Calculated properties

We ran r2SCAN+rVV10 with HSE06 band edges on Cmcm HfTe5(010) on P63/mmc YSF(0001) (remark: this method failed a lab check: a barrier's change between two metals on one substrate) and found that its Schottky barrier Φn is 2.23 eV and its Schottky barrier Φp is 1.30 eV.
We ran r2SCAN+rVV10 on Li(110) on Ta2B(101) (CuAl2 structure) and found that its separation work is 2.32 J/m^2, its effective work of adhesion min(W_sep, 2γ_metal) is 1.10 J/m^2, its equilibrium wetting angle θeq is 0 deg and its interlayer distance at the interface is 1.72 Å.
We ran r2SCAN+rVV10 on I4/mmm Pr2O2Te(103) on P-3m1 BaMg2As2(0001) and found that its ideal work of separation (W_sep) is 0.99 J/m^2, its shortest interatomic distance across the interface is 1.98 Å and its interface dipole potential step ΔV is -0.29 eV.
When Al2O3 with a crystalline Ta3HfC4 overlayer, with 2 O/nm² at the interface is calculated with r2SCAN (remark: a learned potential made the glass; this method failed its lab check), the effective gate work function φm,eff is 4.810 eV.